With HSE06, we obtain for Br3 Cl1 K1 Pd1 Rb1 in Pm a mean distance from Br to its nearest neighbour of 2.444 Å and a mean distance from Cl to its nearest neighbour of 2.330 Å.
Calculations on Br5 Cl1 Lu1 Rb3 in P1 with r2SCAN yield a mean distance from Br to its nearest neighbour of 2.753 Å.
With r2SCAN, we obtain for Be1 Br2 Cl1 Rb1 in Cmc2$_1$ a mean distance from Br to its nearest neighbour of 2.159 Å.
With HSE06, we obtain for Fr2PI3Br2 in Cm a mean distance from Br to its nearest neighbour of 2.383 Å and a mean distance from I to its nearest neighbour of 2.825 Å.
With PBEsol, we obtain for ordered TlInBr$_{2.5}$Cl$_{0.5}$ in P1 a mean distance from Br to its nearest neighbour of 2.696 Å.
With r2SCAN, we obtain for Br3 Cl1 Cs2 F2 Se1 in Fmm2 a mean distance from Br to its nearest neighbour of 2.605 Å.
With r2SCAN, we obtain for K2CaBr4 in C2/m a mean distance from Br to its nearest neighbour of 2.890 Å.
With r2SCAN+D3(BJ), we obtain for Br2 H2 I3 In1 in P1 a mean distance from Br to its nearest neighbour of 2.018 Å.